Calculations on a free-standing 1.1 nm thick (100) film of CoSi (P213) (20 atomic layers, both faces Co/Si-terminated and cut 0.87 Å above the next Co/Si layer, with 5.2 H atoms/nm² adsorbed in an ordered layer on the top face, 300 K, current along the more conductive in-plane <100> axis) with RPBE on rescaled r2SCAN geometries (remark: not checked against measurements; functionals differ widely on its moments) yield a ballistic-limit G/W of 4.16 G₀/nm, a conductance per unit cross-section in the ballistic limit of 0.289 ×10¹⁵ S/m², a Sharvin conductance per unit area relative to the bulk value of 3.84, a conductivity ratio σ/σ_bulk assuming equal, constant relaxation times of 3.26, a majority-spin ballistic conductance fraction G_maj/(G_maj + G_min) of 57 % and a ballistic conductance normalized to the clean-film value in the same crystallographic direction of 0.997.
With DFT-PBEsol, we obtain for interstitial H at the Σ11 (113)[1-10] symmetric tilt grain boundary in fluorite CoSi2 (1.07 solute atoms per nm²) (remark: not checked against measurements) a lowest segregation energy relative to the same kind of site in bulk CoSi2 (negative if bound) of -0.45 eV.
With optB86b-vdW, we obtain for a parallel bilayer of boron phosphide on WS2 in AbA Ca stacking (sites lettered from the bottom, anions in capitals, strained to a common lattice) (remark: not checked against measurements) a Δφ (electrostatic potential in vacuum, above minus below) of 155.1 mV and an out-of-plane rigid-layer mode frequency of 51.3 cm-1.
With r2SCAN+rVV10, we obtain for initially clean AlN(10-10) after adsorption of 8.6 Cl atoms per nm² (0.93 nm² cell) (remark: a rebuilt layer, which a real surface needn't reach) a vacuum level shift relative to the unmodified surface, referenced to the electrostatic potential deep in the slab of 2.28 eV.